First-principles data

Calculations on Sr21Zn41Si3P40 (P1) with LAK yield a D_calc of 4.35 g/cc and a decomposition energy (negative if stable) of 14 meV atom⁻¹. Calculations on the (0001) surface plane of Mg9W12(OH)2S24Br16 (P3) (terminated at a different atomic plane) with DFT (r2SCAN) yield an E_surf of 0.02 J m-2. Calculations on CaPd3N (Pm-3m) with DFT (r2SCAN) yield an average volume per atom of 15.4 Å3/atom. Calculations on Nd2Se2S (Pnma) with the study of doping limits (r2SCAN+rVV10, against HSE06's band edges) yield a p-type Fermi level limit above E_v of 0.11 eV and an E_C − E_F at the n-type doping limit of -1.57 eV. With the study of a defect (r2SCAN, along one configuration coordinate), we obtain for Si_P in ordered BeGeAs0.5P1.5 (C2) a Huang–Rhys parameter S of the defect center of 1.8 and an acceptor emission bandwidth at RT of 0.20 eV. Calculations on Bi8GeV7O32 (P1) with DFT (r2SCAN) yield a D_calc of 6.83 g/cc, a decomposition energy (negative if stable) of 32 meV atom⁻¹ and a cohesive energy (E_coh) of 5.04 eV atom⁻¹. With r2SCAN+rVV10, we obtain for KNbO2 (P-6m2) an average volume per atom of 12.5 Å3/atom. With PBE0, we obtain for OsC3O3Cl2 (P31) a calculated E_g of 5.28 eV. With r2SCAN+rVV10, we obtain for Ca8(HTe)(OH)15 (Cm) an average volume per atom of 12.3 Å3/atom. With DFT (r2SCAN), we obtain for Hf3GeSi2O12 (C2/c) a D_calc of 7.96 g/cc, a decomposition energy (negative if stable) of 53 meV atom⁻¹ and a cohesive energy (E_coh) of 6.88 eV atom⁻¹. With r2SCAN+rVV10, we obtain for BaSr3Bi2O (I4mm) a shear elastic modulus of 25 GPa and a Young's modulus of 63 GPa. With DFT (r2SCAN), we obtain for Cr2SiB2 (P-4m2) a magnetic moment per atom of 0.00 μB per atom. With DFT (r2SCAN), we obtain for NaCaSbO4 (Pbcn) an ε_∞ (r2SCAN) of 3.15. Calculations on the (100) surface of AcS (Fm-3m) with r2SCAN+rVV10 yield an E_surf of 0.78 J m-2. Calculations on the (0001) surface plane of Pd8InB (P3m1) (slab: large) with RPBE yield a carbon adsorption energy calculated with the RPBE functional of 3.94 eV, a ΔE_CH3* (RPBE) of 0.99 eV and a RPBE adsorption energy of C relative to that of CH3 of 2.95 eV. Calculations on Sr7Sn23Sb2O32 (P1) with HSEsol yield an average volume per atom of 17.8 Å3/atom. With DFT (r2SCAN), we obtain for Hf5SnSb3 (P63/mcm) an E_form of -0.50 eV atom⁻¹. Calculations on the (100) surface plane of ordered AlGe0.75Si0.25SbO6 (Pmm2) with band alignment in G0W0 (on r2SCAN's bands) yield an ionization energy (G0W0) of 9.89 eV and an EA (G0W0, most stable surface) of 4.88 eV. Calculations on ThFeGe2 (P21/m) with DFT (r2SCAN) yield a shear elastic modulus of 55 GPa and a Young's modulus of 141 GPa. With DFT (r2SCAN), we obtain for Bi25RuO40 (R3) (remark: the magnetic order is undecided) a largest atomic magnetic moment of 1.49 μB, a J_s of 0.03 T and an energetic preference for ferromagnetism over the lowest-lying alternative ordering of 0.0 meV per magnetic atom. With DFT (r2SCAN), we obtain for beta-NbPd3 a D_calc of 11.20 g/cc, a decomposition energy (negative if stable) of -45 meV atom⁻¹, a cohesive energy (E_coh) of 5.12 eV atom⁻¹ and a DOS at E_F of 0.40 per eV per atom. Calculations on TlCuS (Pnma) with r2SCAN+rVV10 yield an average volume per atom of 20.9 Å3/atom. Calculations on BiSbSe3 (Pnma) with HSE06+D3 yield a calculated E_g of 1.18 eV. With r2SCAN, without spin-orbit coupling, over all directions, we obtain for LiCuAl2S4 (P21) a conduction-band effective mass of 0.34 m₀.